| crystal | case | theory | remark | average back-bond ICOHP to Cu before surface modification (bonds that stay intact, surface Cu that receives 2 added I) [eV] | avg. ICOHP (Cu–Cu back bonds, intact), after modification, surface Cu bound to 2 added I [eV] |
|---|---|---|---|---|---|
| initially bare Cu(100), after adsorbing 11.8 I per nm² | 1.01 nm² cell | r²SCAN+rVV10 | a rebuilt layer, which a real surface needn't reach; from a provisional projection | -0.89 | -0.82 |